Computed values

* Cd$_3$ZnS$_4$ (P$\bar{4}$3m): PBEsol+D3(BJ) Poisson's ratio (Hill average) 0.372, longitudinal speed of sound in a polycrystal 4.471 km/s, transverse speed of sound in a polycrystal 2.020 km/s, elastic Debye temperature 239.7 K
* yttrium palladium bismuthide (F$\bar{4}$3m), on the lattice of YNiBi: PBEsol Poisson's ratio (Hill average) 0.327, longitudinal speed of sound in a polycrystal 4.624 km/s, transverse speed of sound in a polycrystal 2.346 km/s, elastic Debye temperature 280.2 K
* MgPbAl4O8 (F-43m): PBEsol Poisson's ratio (Hill average) 0.378, longitudinal speed of sound in a polycrystal 6.696 km/s, transverse speed of sound in a polycrystal 2.970 km/s, elastic Debye temperature 452.5 K
* AuCu3-type YIn$_3$ (Pm$\bar{3}$m): PBE Poisson's ratio (Hill average) 0.297, longitudinal speed of sound in a polycrystal 3.509 km/s, transverse speed of sound in a polycrystal 1.885 km/s, elastic Debye temperature 213.8 K